With harmonic transition-state theory on r2SCAN+rVV10//rev-vdW-DF2, we obtain for the reaction Ti(CH3)2Cp2* → Ti(CH2)(CH3)Cp2* + H* on Si-terminated C54-TiSi2(111) precovered with 13.2 H per nm² (supercell area of 1.82 nm²) (remark: the same calculation in rev-vdW-DF2 missed its lab check on clean surfaces' barriers; the layer has a lower arrangement that the search missed; the barrier may be too high, as the path starts above the reactants' lowest state; the surface itself rearranges; counts from the reactant's rearranged layer; the top may be too high, as its layer is in a higher form than the reactant's; the search may have missed a lower arrangement of the layer; may include a further rebuilding of the surface; only an estimate, as no saddle converged; may be too fast, as any rise to the separated fragments isn't counted) a log10(s$_r$) at 300 °C, with s$_r$ the reactive sticking coefficient without blocking by the layer of -17.0. With RPBE on rescaled PBEsol geometries, we obtain for the densely packed B-step with triangular microfacets on the Ti termination of the (111) surface of TiN (titanium(III) nitride) in Fm$\bar{3}$m (unreconstructed monolayer-high step on vicinal (332) with 13.8 Å wide terraces, second most favorable edge termination in PBEsol at the midpoint of the chemical potential range, 2-fold Ti as its least coordinated atom, N-deficient by 0.33 atoms per step repeat compared with bulk plus terraces) (remark: the same calculation in r2SCAN+rVV10 missed its lab check; the unreconstructed terrace may be unstable against steps) an E$_{step}$ per period (μ halfway between the pure-element limits) of 649 meV, a step formation energy β per unit length (chemical potentials halfway between the elemental limits) of 214.3 meV/Å, a titanium-rich step-edge formation energy per repeat (μ_Ti at its pure-element value) of 137 meV and a nitrogen-rich step-edge formation energy per repeat (μ_N at its pure-element value) of 1160 meV.